r2SCAN+U shifted to the HSE06 gap predicts that Sr2CrO4Cl (Pbcm) has a refractive index at 589 nm for light polarized along a of 1.89, a refractive index n along [010] at λ = 589 nm of 1.86 and a refractive index nc at 589 nm of 1.87. r2SCAN shifted to the HSE06 gap gives PrNdCu2O2S2 (P4mm) a n(0) of 2.48, a clamped-ion dielectric permittivity ε(∞) of 6.16, a refractive index at 589 nm of 2.62, a long-wavelength refractive-index anisotropy of 0.119, a double refraction for 589 nm light of 0.156 and an Abbe number (νd) of 13.